DFT results

## CsInS2 [No. 15], at the lattice parameters of CsGaS2
TASK results
theoretical band gap: 4.24 eV

## Li2AgAl3Te6 [P31m]
DFT (r2SCAN) results
volume: 26.8 Å³/atom